Computed values

hexagonal La2O3 (P-3m1), interstitial H next to interstitial O, in its lowest form at each charge by HSE06 hybrid DFT (remark: not checked against measurements) => (+/−) defect level above the top of the valence band 1.83 eV, pressure coefficient of the energy separation from the VBM up to the (+1/-1) level 15 meV/GPa, d[EC − ε(+1/-1)]/dP -9 meV/GPa
In on W's site in free-standing monolayer 2H-WS2 by rev-vdW-DF2 (remark: such values missed their lab check) => (−/2−) defect level above the top of the valence band 1.99 eV, (−/2−) defect level below the bottom of the conduction band -0.12 eV, ε(-1/-2) − E_vac -3.94 eV
alpha-AlF3, interstitial Ta atom by HSE06 hybrid DFT (remark: a lower state may be missing; spin-orbit coupling matters here, and is left out; less sure for a partly filled d or f shell; an unsure finite-size correction; the host's gap may be too narrow; this method missed its lab check) => (5+/4+) defect level above the top of the valence band 2.62 eV, (5+/4+) defect level below the bottom of the conduction band 7.91 eV
bixbyite In2O3 (Ia-3), Y on In's site, in its lowest form at each charge by HSE06 hybrid DFT (remark: not checked against measurements) => (+/0) defect level above the top of the valence band 0.16 eV, pressure coefficient of the energy separation from the VBM up to the (+1/0) level -9 meV/GPa, d[EC − ε(+1/0)]/dP 46 meV/GPa
4H-SiC, O-for-C substitution, lattice site of multiplicity 2 and Wyckoff letter b, bonded to 4 Si, bond lengths averaging 1.88 Å by r2SCAN with HSE06 band edges (remark: the host's gap may be too narrow) => (2+/+) defect level above the top of the valence band 2.16 eV, (2+/+) defect level below the bottom of the conduction band 0.98 eV, (+/0) defect level above the top of the valence band 2.64 eV, (+/0) defect level below the bottom of the conduction band 0.50 eV
La on W's site in free-standing monolayer 2H-WSe2 by rev-vdW-DF2 (remark: such values missed their lab check) => (+/0) defect level above the top of the valence band -0.20 eV, (+/0) defect level below the bottom of the conduction band 1.80 eV, ε(+1/0) − E_vac -5.52 eV, (0/−) defect level above the top of the valence band 0.69 eV, (0/−) defect level below the bottom of the conduction band 0.91 eV, ε(0/-1) − E_vac -4.63 eV
ZnInGaO4 (R3m), interstitial Na atom by r2SCAN with HSE06 band edges + a hydrogenic model with r2SCAN's band mass (remark: a lower state may be missing; the host's gap may be too narrow) => (+/0) defect level above the top of the valence band 3.00 eV, (+/0) defect level below the bottom of the conduction band 0.03 eV
SH incorporated substitutionally on the selenium sublattice of a free-standing InSe monolayer by r2SCAN+rVV10 (remark: a shallow level, mostly set by the cell's size; depends on the cell's size; one charge is never the lowest in HSE06 (negative U); such values missed their lab check) => (+/0) defect level above the top of the valence band 1.62 eV, (+/0) defect level below the bottom of the conduction band 0.45 eV, ε(+1/0) − E_vac -4.65 eV
BN (F-43m), complex of a C-for-N substitution and an interstitial H atom, energetically preferred configuration in each charge state by DD-r2SCAN (remark: the pair may not be bound; not checked against measurements) => (0/2−) defect level above the top of the valence band 5.89 eV, pressure coefficient of the energy separation from the VBM up to the (0/-2) level 11 meV/GPa, d[EC − ε(0/-2)]/dP -7 meV/GPa
Y3Al5O12 garnet, S-for-O substitution by HSE06 hybrid DFT (remark: the host's gap may be too narrow) => (4+/2+) defect level above the top of the valence band 1.81 eV, (4+/2+) defect level below the bottom of the conduction band 4.49 eV, (2+/0) defect level above the top of the valence band 1.93 eV, (2+/0) defect level below the bottom of the conduction band 4.37 eV
β-Si3N4 (P63/m), Rh-for-Si substitution, total magnetic moment 1 μB for q = -4 and 0 μB for q = -5 by r2SCAN meta-GGA (remark: an unsure charge correction; this method missed its lab check) => (4−/5−) defect level above the top of the valence band 4.89 eV, (4−/5−) defect level below the bottom of the conduction band 0.10 eV
α-quartz SiO2 (P3221), interstitial Si, net spin 0 μB at charge +2 and 1 μB at charge +1, in a metastable form at charge +2 by HSE06 hybrid DFT => (2+/+) defect level above the top of the valence band 3.70 eV, (2+/+) defect level below the bottom of the conduction band 4.12 eV
nitrogen incorporated in place of oxygen in an amorphous oxide of In, Ga and Zn in the atomic ratio 1:2:1, in place of an O atom that had two Ga neighbors at 1.82 and 1.90 Å and one In neighbor at 2.20 Å by HSE06 hybrid DFT (remark: a learned potential made the glass; not checked against measurements, and a related check on crystals missed; one site in one model) => (+/−) defect level above the top of the valence band 1.73 eV
α-Al2O3, complex of a F-for-O substitution and an O-site vacancy, energetically preferred configuration in each charge state by DD-r2SCAN (remark: not checked against measurements) => (0/−) defect level above the top of the valence band 8.54 eV, pressure coefficient of the energy separation from the VBM up to the (0/-1) level 29 meV/GPa, d[EC − ε(0/-1)]/dP 22 meV/GPa
ferroelectric LiTaO3 (R3c), Ru-for-Ta substitution by DD-RSH-CAM (remark: less sure for a partly filled d or f shell) => (2−/3−) defect level above the top of the valence band 4.98 eV, (2−/3−) defect level below the bottom of the conduction band 1.64 eV
GaAs, interstitial Ir atom, total magnetic moment 1 μB for q = 0 and 0 μB for q = -1 by HSE06 hybrid DFT => (0/−) defect level above the top of the valence band 1.05 eV, (0/−) defect level below the bottom of the conduction band 0.30 eV
Si, Ir on a lattice site, energetically preferred configuration in each charge state by DD-r2SCAN => (+/0) defect level above the top of the valence band 0.59 eV, pressure coefficient of the energy separation from the VBM up to the (+1/0) level -2 meV/GPa, d[EC − ε(+1/0)]/dP -15 meV/GPa [observed: Si (Fd-3m): defect level below the conduction band = 0.62 eV (for Ir, donor, substitutional, DLTS)]
zinc-blende BP (F-43m), interstitial Ti by G0W0 from r2SCAN + r2SCAN relaxation energies (remark: a lower state may be missing; less sure for a partly filled d or f shell; not converged with the cell's size; not checked against measurements) => (0/−) defect level above the top of the valence band 1.77 eV
sinoite (Si2ON2), Mo-for-Si substitution by G0W0 from r2SCAN + r2SCAN relaxation energies (remark: less sure for a partly filled d or f shell; the host's gap may be too narrow; not converged with the cell's size; not checked against measurements) => (2+/+) defect level above the top of the valence band 1.47 eV
m-HfO2, Ni-for-Hf substitution, total magnetic moment 2 μB for q = -2 and 1 μB for q = -3 by DD-r2SCAN => (2−/3−) defect level above the top of the valence band 6.24 eV, (2−/3−) defect level below the bottom of the conduction band 0.34 eV
GaP, W-for-Ga substitution, total magnetic moment 2 μB for q = +1 and 1 μB for q = 0 by DD-r2SCAN => (+/0) defect level above the top of the valence band 1.12 eV, (+/0) defect level below the bottom of the conduction band 1.24 eV
ordered Sc0.125Al0.875N (Cm), interstitial Si atom, atomically ordered alloy by G0W0 from r2SCAN + r2SCAN relaxation energies (remark: a lower state may be missing; the guest may have taken a host atom's site; an unsure finite-size correction; the host's gap may be too narrow; not converged with the cell's size; not checked against measurements) => (4+/3+) defect level above the top of the valence band 2.61 eV, (3+/2+) defect level above the top of the valence band 2.76 eV
zinc-blende Si0.5Ge0.5, complex of a Ge-site vacancy and an interstitial F atom, atomically ordered alloy, global-minimum geometry for each charge state q by DD-r2SCAN (remark: the spin is unsure; not checked against measurements) => (−/2−) defect level above the top of the valence band 1.01 eV, pressure coefficient of the energy separation from the VBM up to the (-1/-2) level -2 meV/GPa, d[EC − ε(-1/-2)]/dP -14 meV/GPa
sulfur atom replacing selenium in a free-standing 1T-SnSe2 monolayer by dielectric-dependent range-separated hybrid r2SCAN (remark: the defect holds the carrier little better than the perfect sheet does; such values missed their lab check) => (2+/0) defect level above the top of the valence band 0.24 eV, (2+/0) defect level below the bottom of the conduction band 2.12 eV, ε(+2/0) − E_vac -6.81 eV
neighbouring upper- and lower-sublayer Se vacancies in free-standing monolayer 1T-ZrSe2 by r2SCAN+rVV10+SOC (remark: a shallow level, mostly set by the cell's size; depends on the cell's size; an unsure charge correction; such values missed their lab check) => (2+/+) defect level above the top of the valence band 0.28 eV, (2+/+) defect level below the bottom of the conduction band 0.41 eV, ε(+2/+1) − E_vac -5.56 eV
adsorbed H adatom on a free-standing single puckered layer of SnS by dielectric-dependent range-separated hybrid r2SCAN (remark: one charge is never the lowest in HSE06 (negative U); such values missed their lab check) => (+/0) defect level above the top of the valence band 1.94 eV, (+/0) defect level below the bottom of the conduction band 1.15 eV, ε(+1/0) − E_vac -3.73 eV, (0/−) defect level above the top of the valence band 1.39 eV, (0/−) defect level below the bottom of the conduction band 1.69 eV, ε(0/-1) − E_vac -4.28 eV
adatom of Se on the Se face on free-standing monolayer MoSSe (Janus 2H) by dielectric-dependent range-separated hybrid r2SCAN (remark: a charge is only barely stable; such values missed their lab check) => (0/−) defect level above the top of the valence band 2.51 eV, (0/−) defect level below the bottom of the conduction band 0.09 eV, ε(0/-1) − E_vac -3.83 eV
As2Se3 (C2/m), interstitial Ti atom by DD-RSH-CAM (remark: a lower state may be missing; the guest may have taken a host atom's site; less sure for a partly filled d or f shell; a charge may not be stable; this method missed its lab check) => (4+/3+) defect level above the top of the valence band 0.04 eV, (4+/3+) defect level below the bottom of the conduction band 0.90 eV
ordered In0.125Al0.875N (Cm), interstitial W atom, atomically ordered alloy by r2SCAN with HSE06 band edges (remark: a lower state may be missing; spin-orbit coupling matters here, and is left out; less sure for a partly filled d or f shell; a charge may not be stable; an unsure finite-size correction; the host's gap may be too narrow) => (6+/5+) defect level above the top of the valence band 0.08 eV, (6+/5+) defect level below the bottom of the conduction band 4.45 eV, (5+/4+) defect level above the top of the valence band 0.22 eV, (5+/4+) defect level below the bottom of the conduction band 4.31 eV
MgO, interstitial As atom by DD-RSH-CAM (remark: a lower state may be missing; the host's gap may be too wide; this method missed its lab check) => (3+/+) defect level above the top of the valence band 4.93 eV, (3+/+) defect level below the bottom of the conduction band 3.60 eV, (+/−) defect level above the top of the valence band 5.14 eV, (+/−) defect level below the bottom of the conduction band 3.39 eV
m-ZrO2, interstitial As atom by DD-RSH-CAM (remark: a lower state may be missing; an unsure finite-size correction; this method missed its lab check) => (5+/3+) defect level above the top of the valence band 2.07 eV, (5+/3+) defect level below the bottom of the conduction band 4.22 eV
Ba dissolved interstitially in low-k organosilicate glass (SiCOH) with two CH3 groups for every three Si, cell average, taking the minimum-energy configuration from each cell by PBEsol on r2SCAN geometries (remark: not checked against measurements; the glass is a bond-switching model) => (2+/0) defect level above the top of the valence band 3.61 eV